Computed values

crystal; symmetry; system; theory; remark; result
gaseous HfF4(NHMe2); -; name: (dimethylamine)tetrafluorohafnium; ωB97X-D3(BJ); -; "Hirshfeld charge on the Hf atom 0.88 e; Hirshfeld charge on each F atom -0.29 e; Hirshfeld charge on the dimethylamine ligand 0.28 e"
gaseous Ru(OMe); -; name: methoxoruthenium; ωB97X-D3(BJ); -; "Hirshfeld charge on the Ru atom 0.29 e; Hirshfeld charge on the methoxo ligand -0.29 e; Hirshfeld spin population on the Ru atom 2.81; Hirshfeld spin population on the methoxo ligand 0.19"
gas-phase dissociation ZnCl(hmds) → Zn(hmds) + Cl; -; hmds: bis(trimethylsilyl)amido; r2SCAN-D4//ωB97X-D3(BJ); not checked against measurements; bond dissociation energy at 0 K 4.60 eV
hydroxylated α-cristobalite SiO2(101) (4.9 OH/nm², single silanols); -; etch step (*O)3SiF + HCl(g) + H2O(g) → (*O)2SiClF + *OH + H2O(g) (HCl breaking the Si-O back bond, with H2O as the proton's relay), computational cell spanning 1.63 nm² in the surface plane; transition-state theory on RPBE//r2SCAN+rVV10; "r2SCAN+rVV10 missed its lab check on barriers; a lower adsorbed state, with the proton already passed, may exist; the products lie above the transition state"; "log10 of the rate constant of crossing the barrier in s⁻¹ (from the adsorbed state, 25 °C) -20.7; log10 of the rate constant of crossing the barrier in s⁻¹ (from the adsorbed state, 250 °C) -6.3; log10 of the rate constant of crossing the barrier in s⁻¹ (from the adsorbed state, 600 °C) 1.4"
amorphous 2:2:1 indium-gallium-zinc oxide; -; O atom (bonded to 3 Ga at 1.79 to 2.08 Å), pristine, quenched model 4; r2SCAN with semicore states; "such values missed their lab check; a learned potential made the glass"; quadrupole coupling C_Q of ¹⁷O 4.39 MHz
rhombohedral ZnInGaO4 (indium gallium zinc oxide); #160; B_Ga defect, ordered structure, charge state +2, off-center B; HSE; -; "distance from B to O (the 5th nearest O among the neighbors of B and of its starting site) 2.35 Å; stretching force constant between B and O (the 5th nearest O among the neighbors of B and of its starting site) 1.9 eV/Å²"
baddeleyite-type hafnium dioxide; -; Mg_Hf defect, most favourable atomic arrangement for each defect charge; r²SCAN; not checked against measurements; "relaxation volume (charge -2, Fermi level at the valence band top) 2.8 Å³; relaxation volume (charge -2, Fermi level at the conduction band bottom) 1.0 Å³; slope of the formation energy with tensile biaxial strain in the (001) plane (charge -2, Fermi level at the valence band top) -50 meV/%; slope of the formation energy with tensile strain under uniaxial stress along [100] (charge -2, Fermi level at the valence band top) -89 meV/%"
β-Si3N4; P63/m; interstitial Si, net spin 1 μB at charge +1 and 0 μB at charge 0; r2SCAN + one-dimensional multiphonon theory with HSE06 coupling; "the spin is unsure; other routes probably dominate; such values missed their lab check badly, and real capture can be far faster"; direct multiphonon capture cross-section at 300 K (hole capture at charge 0) 2.4e-23 cm²
Ti-site co-doped Ruddlesden-Popper Sr3Ti2O7 (1 Al + 1 Nb per 2-formula-unit cell); -; lowest arrangement found, stress-free, space group Amm2, the ideal Ruddlesden-Popper cell's axes a ≤ b, single domain at 0 K and fixed strain; r2SCAN+rVV10 with PBEsol's Born charges and ε∞; this method missed its lab check; "mean static permittivity 44.6; static permittivity along a 56.6; static permittivity along b 56.6; static permittivity along c 20.4"
Cl at the Ir(111)/TiN(111) coincidence interface with Ti-terminated TiN; -; solute replacing Ir, d = 0.4 Å from the interface plane, solute density 1/1.02 nm⁻², coincidence cell 16:13, twist 13.9°, ε(TiN) = 0.8%, 0.8%; r²SCAN; "not checked against measurements; an idealized interface, with no sites tried inside the TiN"; segregation energy from a substitutional site in bulk Ir (negative if bound) -1.33 eV
polar Pca2₁ phase of Hf0.5Zr0.5O2 with 18.8 cat.% Ti; -; fully relaxed Hf13Zr13Ti6O64 supercell, one special quasi-random structure; GGA-PBEsol; not checked against measurements; "lattice constant a 5.222 Å; lattice constant b 4.973 Å; lattice constant c 5.013 Å"
elementary step SiN(CH3)2* + * → N(CH3)2* + Si* on W(110); -; -; rev-vdW-DF2; not checked against measurements; reaction energy (each species adsorbed separately) -0.35 eV
OsO4 + CH4 → OsO2(CH3O)(OH) (addition, gas phase); -; -; ωB97X-D3(BJ); -; "reaction entropy at 298 K and 1 bar -111.2 J/(mol K); zero-point contribution to the reaction enthalpy 14.6 kJ/mol"
single Mo atom adsorbed on Os(0001); -; -; GGA-PBEsol; the same calculation in r2SCAN+rVV10 missed its lab check on metal adatoms; adsorption energy from the free atom (negative if bound) -6.250 eV
rutile titania; #136; Ar_i defect; r²SCAN; the guest may have taken a host atom's site; Bader charge of the Ar atom (defect charge +2) 0.00 e
adatom on Cu(111); -; reaction Cu* + Hhfac(g) → Cu(hfac)(g) + 0.5 H2(g) at the added Cu atom (originally bonded to 3 Cu), simulation cell with a 1.37 nm² cross-section parallel to the surface; r2SCAN+rVV10; not checked against measurements; overall reaction energy per atom removed 1.35 eV
polar orthorhombic (Pca21) HfO2 with Sc on 12.5% of the cation sites and compensating vacancies on 3.12% of the O sites; -; (111) film at 0% biaxial strain, one quasi-random Hf28Sc4O62 cell, single domain, axis 1 the long one and 3 along the polarization as counted from fluorite; LDA; not checked against measurements; piezoelectric constant d33,f of a clamped film (along its normal) -1.51 pm/V
SiH3Cl* → SiH3* + Cl* on Ni/Si-terminated NiSi(111); -; -; harmonic transition-state theory on rev-vdW-DF2; "this method missed its lab check on barriers; a lower path, on which other bonds change too, may exist"; "log10 of the forward rate constant in s⁻¹ (200 °C) 6.8; log10 of the forward rate constant in s⁻¹ (300 °C) 7.7; log10 of the forward rate constant in s⁻¹ (400 °C) 8.3; log10 of the backward rate constant in s⁻¹ (300 °C, per site at unit coverages) -3.4; log10 of the reaction probability per collision from the gas (300 °C) -4.4"
gas-phase dissociative electron attachment e⁻ + ZrCp(NMe2)2 → Zr(NMe2)2⁻ + Cp; -; -; PBE0-D3(BJ)//ωB97X-D3(BJ); not checked against measurements; thermochemical threshold energy at 0 K 4.08 eV
isolated F⁰–Mg⁰ atom pair; -; lowest electronic state found, classical scattering, repulsive part of the potential, vs. center-of-mass energy; scalar-relativistic r2SCAN; not checked against measurements; "momentum-transfer cross section (at 100 eV) 2.10 Å²; momentum-transfer cross section (at 300 eV) 1.02 Å²; momentum-transfer cross section (at 1000 eV) 0.431 Å²; momentum-transfer cross section (at 3000 eV) 0.169 Å²"
gas-phase reaction Fe(mmp)3 → Fe(mmp)2 + mmp; -; mmp: 1-methoxy-2-methyl-2-propoxo; a collision-limit estimate on ωB97M-V//PBE0-D3(BJ); not checked against measurements; "log10 of an upper bound on the high-pressure rate constant in s⁻¹ (200 °C) -7.1; log10 of an upper bound on the high-pressure rate constant in s⁻¹ (300 °C) -2.1; log10 of an upper bound on the high-pressure rate constant in s⁻¹ (400 °C) 1.4"
Zr at the Mo Σ3 (111) symmetric tilt GB with [1-10] tilt axis (bcc); -; one impurity atom per 0.69 nm²; r²SCAN; only its sign was checked against measurements; "Rice-Wang change in the work of separation per solute atom (negative if embrittling) (solute at its most stable site on either fracture surface) -0.51 eV; change in the work of separation per area (solute at its most stable site on either fracture surface) -0.12 J/m²"
P42/nmc-phase Hf0.5Zr0.5O2 whose cation sites are 3.12% Ba and whose O sites are 1.56% vacant, the vacancies compensating the dopant; -; Zr16Hf15BaO63 SQS supercell, one configuration, matched to the polar phase's (001) plane at +1% biaxial strain, own lowest-energy orientation; HSE06 on r2SCAN+rVV10 geometries; "not checked against measurements; the tetragonal cell is distorted, and is tetragonal only on average"; calculated band gap (counting any defect levels) 5.7 eV
amorphous ternary oxide containing indium and gallium in a mole ratio of 3 to 1; -; "O atom (neighbours Ga at 2.01 Å (which has 5 O), In at 2.18 Å (6 O), In at 2.18 Å (5 O), In at 2.19 Å (6 O); 3.07 Å from the defect) at an O vacancy (charge +2; the missing O was bonded to 3 In and 1 Ga; nearest metals Ga at 1.9 Å, In at 2.3 Å, In at 2.5 Å, In at 2.5 Å and In at 3.4 Å), spectrum broadened by 1 eV, photon energies calibrated using the experimental ZnO peak"; LAK with a full core hole on r2SCAN geometries; "not checked against measurements; a learned potential made the glass; includes a lasting rearrangement of the glass"; "peak cross-section of the O K-edge absorption (1st of 2 peaks) 1.21 Mb; peak cross-section of the O K-edge absorption (2nd of 2 peaks) 0.81 Mb"